Computed values

Task: estimate the r2SCAN+rVV10 result for the reaction H* + H* → H2(g) (recombinative desorption) at neighbouring atoms of two dimers in one row (Si-H and Si-H) on strained Si(001)-2x1:H (−1.5% in-plane, negative for compression) (2.29 nm² simulation cell).
Answer: zero-point correction to the activation barrier -0.10 eV and change in the reaction energy on including ZPE, with the products fully separated -0.16 eV

Task: estimate the r2SCAN meta-GGA result for a Si dangling bond (backed by two Ge and one O) with B in place of the Si near the interface of HfO2/SiO2 on Si0.75Ge0.25(001) strained to Si (0.4 Å into the Si0.75Ge0.25 from interface 4, the lower (001) face of Si0.75Ge0.25 against SiO2) (remark: one site in one model; not checked against measurements).
Answer: passivation reaction energy (negative if exothermic) exchanging atoms with α-rhombohedral B and Si (Fermi level at mid-gap of Si0.75Ge0.25) -0.33 eV

Q: What does transition-state theory on HSE06-D3(BJ)//r2SCAN+rVV10 give for the reaction SiH2(g) + CH3* → CH2(SiH3)* (insertion in a surface bond) at a surface Si atom on otherwise H-saturated 4H-SiC(0001) (neighbouring Si site occupied by H, cell area 0.98 nm²) (remark: not checked against measurements)?
A: The log10[k(1100 °C)/s⁻¹], starting from the adsorbed state is 9.2.

Q: What does PBEsol on HSE06 geometries give for Ti replacing In paired with an In vacancy in bixbyite In2O3 (Ia-3, cubic) (charge -1, spin 1/2, on the In site with 6 O at a mean 2.18 Å and the In site with 6 O at a mean 2.19 Å, about C1 symmetry, nucleus: O with 4 In at 2.17 to 2.25 Å, 2.72 Å from the atom with the most spin) (remark: this charge is never the stable one)?
A: The ¹⁷O Fermi contact term is -0.49 MHz, the uniaxial hyperfine constant b of the oxygen-17 nucleus (A∥ = a + 2b) is -10.4 MHz, the CQ(¹⁷O) is 1.67 MHz and the integrated spin magnetization in the atom's Voronoi volume is 0.062 electrons.

Task: estimate the ωB97M-V//ωB97X-D3(BJ) result for gaseous NiF3 (name: nickel trifluoride).
Answer: contribution of nickel 3d atomic orbitals to the molecular orbital holding the excess electron in the relaxed anion 88 %, contribution of nickel 4s atomic orbitals to the molecular orbital holding the excess electron in the relaxed anion 8 % and r_rms of the extra electron's orbital in the relaxed anion 0.8 Å

Q: What does HSE06 on r2SCAN geometries give for an O atom (bonded to 3 In and 1 Zn; 3.65 Å from the defect) at an O vacancy (charge +2; the missing O was bonded to 3 In and 1 Zn; nearest metals In at 2.4 Å, In at 2.4 Å, In at 2.4 Å, Zn at 2.9 Å and In at 3.2 Å) in In-Ga-Zn oxide (amorphous, 3:1:2 metal atomic ratio) (remark: such values missed their lab check; a learned potential made the glass)?
A: The ¹⁷O quadrupolar coupling constant C_Q is 3.04 MHz.

Task: estimate the rev-vdW-DF2 result for an adlayer of SiF on Mo(111) (1.2 nm² cell).
Answer: work function of the adsorbate-covered surface at 8.3 per nm² 6.31 eV, mean Bader partial charge summed over each adsorbate, at 8.3 adsorbates per square nanometer -0.29 e, work function of the adsorbate-covered surface at 10.0 per nm² 6.53 eV, mean Bader partial charge summed over each adsorbate, at 10.0 adsorbates per square nanometer -0.22 e, work function of the adsorbate-covered surface at 11.6 per nm² 6.60 eV and mean Bader partial charge summed over each adsorbate, at 11.6 adsorbates per square nanometer -0.18 e

Q: What does RPBE on rescaled r2SCAN geometries give for a freestanding 1.11 nm thick membrane with (0001) surface orientation, made of MoP (P-6m2, hexagonal) (atomic layers: 7, termination: P on both faces) (remark: this method missed its lab check on elements' work functions)?
A: The Φ is 5.37 eV.

Task: estimate the rev-vdW-DF2 on r2SCAN+rVV10 geometries result for one CO2 molecule in low-density amorphous SiO2 (lowest-energy interstitial site of one cell, centre 2.93 Å from the nearest pristine host atom, shortest contact with the host C···O 2.94 Å) (remark: not checked against measurements; the glass is a bond-switching model).
Answer: solution energy E_sol (gas-phase reference, negative = bound) -0.36 eV

Q: What does harmonic transition-state theory on RPBE//rev-vdW-DF2 give for the reaction AlH(acac)* → Al(acac)* + H* on Al-terminated RuAl(100) (acac: acetylacetonate)?
A: The log10 k_fwd (s⁻¹) at 200 °C is 1.5, the log10 k_fwd (s⁻¹) at 300 °C is 3.7, the log10 k_fwd (s⁻¹) at 400 °C is 5.2 and the log10 of the reverse rate constant in s⁻¹ at 300 °C, per site at unit coverages is 8.2.

Task: estimate the r2SCAN meta-GGA result for Ge replacing Al paired with the N self-interstitial in wurtzite AlN (P6_3mc, hexagonal) (defect charge of -2).
Answer: average net Bader charge of 3 nitrogen atoms at a distance of 3.1 Å from the defect centre -2.39 e, Al Bader charge (one atom, 3.5 Å from the defect center) 2.40 e, N Bader charge (one atom, 3.6 Å from the defect center) -2.41 e, Al Bader charge (one atom, 3.6 Å from the defect center) 2.41 e, Al Bader charge (one atom, 3.9 Å from the defect center) 2.41 e and average net Bader charge of 2 nitrogen atoms at a distance of 4.4 Å from the defect centre -2.40 e

Task: estimate the r2SCAN+rVV10//rev-vdW-DF2 result for CH2CCHC adsorbed on the Al-terminated θ-CuAl2(001) surface (remark: the same calculation in rev-vdW-DF2 missed its lab check; the surface itself rearranges).
Answer: energy of formation from CH4(g) and H2(g) 5.37 eV

Q: What does rev-vdW-DF2 give for Si-terminated NiSi2(111) with subsurface interstitial F (2.0 × 10¹⁴ F atoms/cm², most stable position in the 2.58–5.16 Å depth range)?
A: The frozen-host frequency of the lowest-lying of the three vibrational modes of the fluorine atom is 171 1/cm, the middle of three vibrational eigenfrequencies with only the F atom free to move is 176 1/cm and the frequency ν of the stiffest of the three localized F modes with the host held fixed is 189 1/cm.

Q: What does r2SCAN+rVV10 give for a slab model of the orthorhombic Pca21 ZrO2 (001) surface (free-standing, 6 cation layers) (polar axis [001], (1×2) surface cell of 53 Å² with 3 × (F⁻ adsorbed on the P+ surface, F substituted for O on the P− surface)) (remark: not checked against measurements)?
A: The ratio of mid-film to bulk polar displacement along the bulk polar direction is 165 %, the magnitude of the cation off-centring relative to the anions, parallel to the surface, at the centre of the film is 0.041 Å and the mid-slab polar offset of cations from anions in the direction of the positive surface is 0.475 Å.

Task: estimate the HSE06 hybrid DFT result for interstitial Cu in B-Ta2O5 (C2/c) (remark: a lower state may be missing; this method missed its lab check on levels).
Answer: emission linewidth at 300 K for hole capture by the +1 charge state 0.72 eV

Task: estimate the r2SCAN-D4/SMD//B3LYP-D4 with 12 explicit outer waters result for the aqueous half-reaction [Sb(OH)4(H2O)2]⁺ + 2 H⁺ + 2 e⁻ ⇌ [Sb(OH)2(H2O)2]⁺ + 2 H2O (remark: the method's mean absolute error on like measurements is 0.30 V).
Answer: standard potential E° vs. SHE 0.54 V